First-principles data

PET-MAD-S 1.6 (machine-learned potential) run on Nb2Mo7W5 (Pm) finished: shear modulus (VRH average) = 93.78 GPa, Young's modulus E in the Hill approximation = 242.4 GPa, highest zone-center phonon frequency of the computed cell = 226.6 cm⁻¹, mixing enthalpy with respect to R-3m NbMo6 and R-3m NbW6 = 3.889 meV per atom, ν_VRH = 0.292, polycrystalline P-wave velocity = 4.944 km s⁻¹
PBEsol run on PdBaO3 (P6_3mc) finished: shear modulus (VRH average) = 28.11 GPa, Young's modulus E in the Hill approximation = 74.30 GPa, elastic constant C11 = 118.9 GPa, elastic constant C12 = 42.67 GPa, elastic constant C13 = 27.72 GPa
PBEsol run on ordered In0.75Al0.25As0.5Sb0.5 (R3m) finished: shear modulus (VRH average) = 23.08 GPa, Young's modulus E in the Hill approximation = 60.03 GPa, elastic constant C11 = 82.84 GPa, elastic constant C12 = 36.11 GPa, elastic constant C13 = 29.72 GPa
MACE-MPA-0 (machine-learned potential) run on ordered MoAs0.25P0.75 (Pm) finished: shear modulus (VRH average) = 118.3 GPa, Young's modulus E in the Hill approximation = 300.5 GPa, highest zone-center phonon frequency of the computed cell = 344.4 cm⁻¹, mixing enthalpy with respect to Pnma MoAs and Pnma MoP = 10.52 meV per atom, ν_VRH = 0.270, polycrystalline P-wave velocity = 6.987 km s⁻¹
r2SCAN run on YRhZn3Cd (R3m) finished: shear modulus (VRH average) = 54.54 GPa, Young's modulus E in the Hill approximation = 138.2 GPa, highest zone-center phonon frequency of the computed cell = 283.6 cm⁻¹, mixing enthalpy with respect to F-43m YRhZn4 and F-43m YRhCd4 = 31.98 meV per atom, ν_VRH = 0.267, polycrystalline P-wave velocity = 4.556 km s⁻¹
SevenNet-l3i5 (machine-learned potential) run on CuCr4Te8 (F-43m) finished: shear modulus (VRH average) = 10.55 GPa, Young's modulus E in the Hill approximation = 28.93 GPa, elastic constant C11 = 50.13 GPa, elastic constant C12 = 30.95 GPa, elastic constant C44 = 11.24 GPa, highest zone-center phonon frequency of the computed cell = 225.1 cm⁻¹
PET-OMAD-S (machine-learned potential) run on Sn3CdSe4 (R-3m) finished: shear modulus (VRH average) = 20.04 GPa, Young's modulus E in the Hill approximation = 53.73 GPa, elastic constant C11 = 79.50 GPa, elastic constant C12 = 40.33 GPa, elastic constant C13 = 47.38 GPa, elastic constant C33 = 75.16 GPa
PET-OMat-S (machine-learned potential) run on ZnNi2Y3 (P4/mmm) finished: shear modulus (VRH average) = 32.25 GPa, Young's modulus E in the Hill approximation = 84.44 GPa, elastic constant C11 = 124.8 GPa, elastic constant C12 = 50.56 GPa, elastic constant C13 = 50.10 GPa, elastic constant C33 = 113.4 GPa